DFT results

[r2SCAN+D3(BJ)-ATM] Pd₃SiSr₃ (space group #2), neutral Va_Pd (next to 2 Pd), 28-atom simulation cell: DOS within ~0.4 eV of E_F = 0.474 states/eV per atom